Simulation summary

crystal & space group & theory & result \\
\hline
trigonal ordered Cs$_{0.5}$K$_{0.5}$SnSb & P3m1, no. 156 & r²SCAN+rVV10 & in-plane (ab) electron effective mass 0.12 m_e; m$_e$* along c 0.19 m_e \\
monoclinic K$_3$PbS$_3$ & C2/m, no. 12 & r²SCAN+rVV10 & main component V$_{zz}$ of the EFG tensor at Pb 0.45 ×10²¹ V/m²; Pb quadrupolar asymmetry parameter η$_Q$ 0.50 \\
orthorhombic Cs$_2$O$_5$Os & Fmm2, no. 42 & r²SCAN+rVV10 shifted to the HSE06 gap & direct-transition absorption onset at α = 1 × 10⁴ cm⁻¹ 3.25 eV; calculated absorption threshold measured from the band-gap energy 0.17 eV; direct-transition absorption onset at α = 10 × 10⁴ cm⁻¹ 3.33 eV; absorption coefficient at 589 nm from direct transitions 0.00 per μm; ideal solar cell efficiency η (thickness L = 0.5 μm, direct absorption) 2.2 % \\
tetragonal Al$_4$Cr$_2$Zr & I4/mmm, no. 139 & DFT (r2SCAN) & average QTAIM atomic volume of Zr 16.6 Å³; average QTAIM atomic volume of Cr 15.1 Å³; average QTAIM atomic volume of Al 16.0 Å³ \\